Calculated properties

Formula	System	Theory	Remark	CQ(⁷⁵As) [MHz]	net spin within the atom's Voronoi cell [electrons]
zincblende GaAs	hydrogen at an interstitial site, charge 0, spin 1/2, about C3v symmetry, nucleus: As with 1 H at 1.71 Å and 3 Ga at 2.42 Å, with the most spin	PBEsol on HSE06 geometries	this charge is never the stable one	92.9	0.244